| Formula | Space group | Case | Method | Result | measured |
|---|---|---|---|---|---|
| RhLa | P63/mmc | - | r²SCAN | formation energy -0.81 eV/atom | RhLa (Cmcm): formation enthalpy = -113 kJ/mol (298 K, high temperature calorimetry) |
| GaZnCo2 | I4/mmm | - | r²SCAN | plasma frequency 4.00 eV; rms Fermi velocity 3.69 ×10⁵ m/s; resistivity times mean free path 11.9 ×10⁻¹⁶ Ω m²; lowest plasma frequency 3.60 eV; highest plasma frequency 4.18 eV; resistivity times mean free path along best axis 10.4 ×10⁻¹⁶ Ω m² | - |
| Al4Au3CuLa2 | P-4m2 | - | r²SCAN | mean Bader charge (La) 1.59 e; mean Bader charge (Cu) -0.98 e; mean Bader charge (Au) -2.69 e; mean Bader charge (Al) 1.47 e | - |
| Mo6Co6C | Fd-3m | - | r²SCAN | states at the Fermi level 0.70 per eV per atom | - |
| Sn6PdCa2 | Amm2 | - | r²SCAN | colour CIELAB (L*) 82; colour CIELAB (a*) 0.00; colour CIELAB (b*) 4; colour CIELAB (C*) 4 | - |
| Pd2Y3Ge3 | Cmcm | - | r²SCAN | mean Bader basin volume (Y) 15.9 Å³; mean Bader basin volume (Pd) 22.7 Å³; mean Bader basin volume (Ge) 23.4 Å³ | - |
| Nb3CrRu2 | Cmmm | - | r²SCAN | colour CIELAB (L*) 83; colour CIELAB (a*) 0.00; colour CIELAB (b*) 4; colour CIELAB (C*) 4 | - |
| Al5Rh4Ni | P4/mmm | - | r²SCAN | reflectance (450 nm) 42 %; reflectance (550 nm) 45 %; reflectance (633 nm) 49 %; reflectance (650 nm) 50 % | - |
| Ga2Fe6N | P4/mmm | - | r²SCAN | net magnetic moment 0.62 μB/atom | - |
| Ni2TaZr | Amm2 | - | r²SCAN | absorption of a small sphere in water (400 to 700 nm) 12 μm²/μm³; absorption of a small sphere in water (700 to 1350 nm) 4.8 μm²/μm³ | - |
| Cu3Ni4Fe | I4/mmm | - | r²SCAN | resistivity times mean free path along worst axis 9.89 ×10⁻¹⁶ Ω m²; spin polarisation of current 61 % | - |
| Li4YbB2O6 | Pnnm | - | r²SCAN | resistivity times mean free path along worst axis 394 ×10⁻¹⁶ Ω m² | - |
| Np2Li3RbS6 | C2/m | - | r2SCAN+rVV10 | formation energy -1.62 eV/atom | - |
| Rb6(PF6)F6 | R-3 | - | HSE06 | sizes of the largest moments within atomic spheres (F) 0.16 μB | - |
| Al3CuSc6 | P21/m | - | r²SCAN | mean Bader charge (Sc) 1.24 e; mean Bader charge (Cu) -2.20 e; mean Bader charge (Al) -1.74 e | - |
| LaLiPH | P4/nmm | - | r²SCAN | mean Bader charge (Li) 0.85 e; mean Bader charge (La) 1.75 e; mean Bader charge (P) -1.94 e; mean Bader charge (H) -0.66 e | - |
| Rb2MnBrCl5 | I4mm | - | r2SCAN+U+rVV10 | quadrupole coupling size (Mn) 2.23 MHz; highest NQR line (Mn) 0.669 MHz; field gradient Vzz (Br) 45.5 ×10²¹ V/m²; field gradient's asymmetry (Br) 0.00; quadrupole coupling size (Br) 340 MHz; highest NQR line (Br) 170 MHz | - |
| VMgSiO5 | P1 | - | r2SCAN+U | mean Bader basin volume (Mg) 5.2 Å³; mean Bader basin volume (V) 6.9 Å³; mean Bader basin volume (Si) 2.8 Å³; mean Bader basin volume (O) 13.5 Å³ | - |
| Ru5Nb2ZrB2 | Cmmm | - | r²SCAN | unscreened plasma energy of free electrons 2.55 eV; least unscreened plasma energy over polarisations 1.80 eV; lowest plasmon 10.97 eV; sunlight absorbed by an opaque piece 45 %; daylight through a 10 nm film 12 %; width of hyperbolic range 0.00 eV | - |
| Sn4IrRh3Ba2 | P-4m2 | Sn-119 Moessbauer spectrometry | r²SCAN | mean isomer shift against CaSnO3 or SnO2 1.80 mm/s | - |
| ScSr2SbO6 | I4/m | Sb-121 Moessbauer spectrometry | r²SCAN | isomer shift against InSb (Sb) 8.68 mm/s; quadrupole coupling (Sb) -0.36 mm/s; field gradient Vzz (Sb) 0.82 ×10²¹ V/m²; field gradient's asymmetry (Sb) 0.00 | - |
| Ag4Sc | I4/m | - | r²SCAN | resistivity times mean free path along worst axis 17.0 ×10⁻¹⁶ Ω m² | - |
| ordered Sr0.5Ca0.5Se | P63/mmc | - | r²SCAN | r2SCAN gap without the coupling 2.32 eV | - |
| Al4Ga2PtY | P4/mmm | - | r²SCAN | elastic constant (C11) 185 GPa; elastic constant (C12) 47.9 GPa; elastic constant (C13) 80.2 GPa; elastic constant (C33) 155 GPa; elastic constant (C44) 66.4 GPa; elastic constant (C66) 47.9 GPa | - |
| K2AgCuCl4 | Imma | - | r2SCAN+SOC | valence spin splitting 0.00 meV; valence spin splitting coefficient α 0.00 eV Å; conduction spin splitting 0.00 meV; conduction spin splitting coefficient α 0.00 eV Å | - |
| Pd2Cs3Br7 | I4/mmm | - | r2SCAN+rVV10 shifted to the HSE06 gap | refractive index at long wavelengths 3.08; electronic permittivity 9.48; refractive index at 589 nm 2.40; birefringence at long wavelengths 0.856; birefringence at 589 nm 0.265; onset of direct absorption at 1 per μm 1.62 eV | - |
| HfCuRbTe2Se | Cmcm | - | r2SCAN+rVV10 | mean Bader charge (Rb) 0.79 e; mean Bader charge (Cu) 0.26 e; mean Bader charge (Hf) 1.93 e; mean Bader charge (Te) -0.96 e; mean Bader charge (Se) -1.06 e | - |
| YTeF | P4/nmm | - | r2SCAN shifted to the HSE06 gap | refractive index at long wavelengths 2.60; electronic permittivity 6.76; refractive index at 589 nm 2.88; birefringence at long wavelengths 0.479; birefringence at 589 nm 0.665; onset of direct absorption at 1 per μm 1.73 eV | - |
| PuLi2RbCl6 | R-3 | - | r2SCAN+U | quadrupole coupling size (Li) 0.0073 MHz; highest NQR line (Li) 0.0037 MHz; field gradient Vzz (Cl) 2.26 ×10²¹ V/m²; field gradient's asymmetry (Cl) 0.45; quadrupole coupling size (Cl) 4.47 MHz; highest NQR line (Cl) 2.31 MHz | - |
| PtAs2 (platinum diarsenide) | Pnnm | - | r²SCAN | interband ε2 (0.5 eV) 0.46; interband ε2 (0.75 eV) 2.1; interband ε2 (1 eV) 3.8; interband ε2 (1.25 eV) 4.8; interband ε2 (1.5 eV) 18; interband ε2 (2 eV) 23 | - |
| Mn4Be3Ge3O12Se | P-43n | - | r2SCAN+U | electron density of states mass 0.40 m_e; effective density of conduction states at 300 K 6.4e+18 per cm³; distance to the next conduction band of its spin 1.64 eV; hole mass 10 m_e; hole density of states mass 13 m_e; effective density of valence states at 300 K 1.1e+21 per cm³ | - |
| Zn2IrSc8 | C2/m | - | r²SCAN | net spin moment (with spin-orbit coupling) 1.52 μB per formula unit | - |